{"compound": "N dangling bond (backed by three Ga) near the interface of Al2O3 on GaN(0001)", "system": "1.3 Å deep in GaN, interface 2, N-face (000-1) GaN/Al2O3", "method": "r2SCAN meta-GGA", "remark": "one site in one model; the same calculation in HSE06 failed its lab check on Si and SiC", "(0/-1) charge transition level above the VBM of GaN [eV]": 0.96}
{"compound": "N vacancy near the interface of Si3N4 on polar GaN surfaces", "system": "interface 2, GaN (000-1) (N face)/amorphous Si3N4, d = 1.4 Å into the Si3N4, site bonded to 3 Si atoms", "method": "r2SCAN meta-GGA", "remark": "one site in one model; a metastable level in HSE06; not converged with the cell's size; the same calculation in HSE06 missed its lab check", "(0/-1) charge transition level above the VBM of GaN [eV]": 1.63}